First-principles data

(1 0 0) WPtAu surface (P4/nmm, no. 129), 9.7 Å film by r2SCAN → surface energy 2.19 J/m^2
(1 0 0) In4GaP4Sb surface (Imm2, no. 44), 6.3 Å film by HSE06 (remark: doubtful: it includes the strain energy of another functional's geometry) → surface energy 0.64 J/m^2
(0 1 0) Ti3MoCo2Si3 surface (Amm2, no. 38), 21.5 Å film by SevenNet-l3i5 (machine-learned potential) → surface energy 2.23 J/m^2
(0 1 0) CsRb4Br5 surface (Immm, no. 71), 10.4 Å film by PBEsol → surface energy 0.10 J/m^2
KLi2SbSe4 (I-42m), (100) surface, 7.0 Å film by HSE06 → surface energy 0.19 J/m^2
(1 0 0) SrAg4 surface (I4/mmm, no. 139), 8.6 Å film by r2SCAN → surface energy 0.75 J/m^2
Y3Cu (P4/mmm), (110) surface, 4.9 Å film by r2SCAN+SOC (remark: doubtful: it includes the strain energy of another functional's geometry) → surface energy 0.95 J/m^2
(1 1 0) Hf2ZnIn surface (P4/mmm, no. 123), 4.3 Å film by HISS (remark: doubtful: it includes the strain energy of another functional's geometry) → surface energy 1.65 J/m^2
(0 0 1) BaScAuTe3 surface (P2_1/m, no. 11), 9.6 Å film by r2SCAN+SOC (remark: doubtful: it includes the strain energy of another functional's geometry) → surface energy 0.27 J/m^2
(1 0 0) AuCu surface (I4_1/amd, no. 141), 11.3 Å film by r2SCAN → surface energy 1.33 J/m^2
MgLaPdAg (R3m), (11-20) surface, 9.3 Å film by PBEsol → surface energy 1.04 J/m^2
(11-20) Mg4IrPdIn2 surface (P-6m2, no. 187), 9.2 Å film by HSE06 (remark: doubtful: it includes the strain energy of another functional's geometry) → surface energy 0.99 J/m^2
(0 0 1) Sn3GeO8 surface (Immm, no. 71), 10.0 Å film by PBEsol → surface energy 1.13 J/m^2
barium trisulfide (BaS3) (Aea2, no. 41), (0 1 0) face, 8.6 Å film by PBEsol+D3 → surface energy 0.42 J/m^2
FeCo3Ge (Cmcm), (010) surface, 14.1 Å film by PBEsol → surface energy 2.83 J/m^2
(1 0 0) Ir2Zn2B surface (P4/mbm, no. 127), 8.5 Å film by HSE06 (remark: doubtful: it includes the strain energy of another functional's geometry) → surface energy 2.42 J/m^2
(11-20) CoPtNi3 surface (R3m, no. 160), 5.1 Å film by PET-OMat-S (machine-learned potential) → surface energy 2.25 J/m^2
(1 0 0) V8Mo surface (I4/mmm, no. 139), 8.9 Å film by r2SCAN+SOC (remark: doubtful: it includes the strain energy of another functional's geometry) → surface energy 2.72 J/m^2
(1 0 0) GeSc2Te4 surface (I-4m2, no. 119), 5.8 Å film by PET-OMat-S (machine-learned potential) → surface energy 0.13 J/m^2
MgRhIn2 (Cmcm), (001) surface, 4.2 Å film by HSE06 (remark: doubtful: it includes the strain energy of another functional's geometry) → surface energy 1.07 J/m^2
(11-20) La2Zr3Zn2 surface (R3m, no. 160), 5.1 Å film by r2SCAN+SOC (remark: doubtful: it includes the strain energy of another functional's geometry) → surface energy 1.13 J/m^2
(1 1 0) La2Ni surface (C2/m, no. 12), 7.0 Å film by BLYP (remark: doubtful: it includes the strain energy of another functional's geometry) → surface energy 0.74 J/m^2
(0 0 1) Ca2CdO3 surface (Immm, no. 71), 10.0 Å film by LDA (remark: doubtful: it includes the strain energy of another functional's geometry) → surface energy 1.80 J/m^2
(0 1 0) Ta3NbV surface (C2/m, no. 12), 9.1 Å film by PBEsol → surface energy 2.52 J/m^2